Simulation summary

Crystal & Space group & Case & Theory & Remark & κ$_{L}$ ∥ a (within one 100 nm grain) [W/mK] & Intragrain lattice thermal conductivity along b for a grain size of 100 nm [W/mK] & Intragrain lattice thermal conductivity along c for a grain size of 100 nm [W/mK] \\
\hline
zinc chromium rhodium oxide (ZnCrRhO$_{4}$) & Imma & 300 K & r2SCAN+U & - & 17 & 20 & 15 \\
Cs2 Li1 O4 P1 & Cmc2$_{1}$ & 300 K & r²SCAN & - & 1.5 & 0.54 & 0.89 \\
Eu1 O4 Sb1 & P2$_{1}$/c & 600 K & r²SCAN & - & 1.6 & 2.6 & 2.7 \\
ZnP2 & Pna21 & at 300 K & r²SCAN & - & 5.7 & 5.5 & 6.1 \\
Sr4ZrN4 & P-1 & at 300 K & r²SCAN & - & 2.1 & 2.1 & 2.1 \\
La1 O1 Sb1 Zn1 & P4/nmm & 600 K & r²SCAN & - & 2.0 & 2.0 & 0.54 \\
platinum chromium oxide (PtCr$_{2}$O$_{6}$) & Pnnm & 300 K & r2SCAN+U & - & 7.8 & 18 & 13 \\
bismuth telluroiodide (BiTeI) & P3m1 & 600 K & r2SCAN+rVV10 & - & 1.2 & 1.2 & 0.26 \\
bismuth iron indium oxide (BiFe$_{2}$InO$_{6}$) & R3 & 600 K & r2SCAN+U & - & 2.0 & 2.0 & 1.7 \\
B1 Co1 O3 & R$\bar{3}$c & 300 K & r2SCAN+U & - & 33 & 33 & 34 \\
Rb2WS4 & Pnma & at 300 K & r2SCAN+rVV10 & - & 0.36 & 0.48 & 0.31 \\
Cu3TeS3Cl & R3m & at 300 K & r²SCAN & - & 1.1 & 1.1 & 0.86 \\
barium lanthanum indium sulfide (Ba$_{2}$LaInS$_{5}$) & Cmc2$_{1}$ & 600 K & r2SCAN+rVV10 & - & 1.1 & 0.40 & 0.49 \\
K2Na2CeO4 & C2/m & at 600 K & r²SCAN & - & 1.3 & 2.4 & 1.4 \\
Ge3 O4 & Pbam & 600 K & r²SCAN & - & 2.5 & 1.7 & 8.0 \\
cobalt chromium fluoride (CoCrF$_{6}$) & P$\bar{1}$ & 300 K & r2SCAN+U & - & 6.3 & 6.7 & 8.7 \\
Ga2 Ge1 Mg1 O6 & C2/c & 300 K & r²SCAN & - & 2.9 & 2.0 & 2.5 \\
TaVO5 & P4/n & at 600 K & r²SCAN & - & 2.6 & 2.6 & 2.2 \\
Li4Ca3Si2N6 & C2/m & at 600 K & r²SCAN & - & 2.4 & 2.1 & 2.3 \\
tantalum triselenide (TaSe$_{3}$) & P2$_{1}$/m & 300 K & r2SCAN+rVV10 & metallic, and in good metals electrons carry most of the heat; the lattice part leaves out scattering by electrons, so may be too high & 1.3 & 7.8 & 1.3 \\
SrAgF4 & C2/m & at 300 K & r²SCAN & - & 2.2 & 2.2 & 2.5 \\
Cu2ZnSiSe3S & Cm & at 600 K & r²SCAN & - & 1.5 & 1.5 & 1.4 \\
sodium lithium sulfide (NaLiS) & P4/nmm & 600 K & r²SCAN & - & 1.9 & 1.9 & 1.5 \\
Bi2 O1 Se2 & Cmc2$_{1}$ & 300 K & r2SCAN+rVV10 & - & 1.2 & 0.55 & 0.53 \\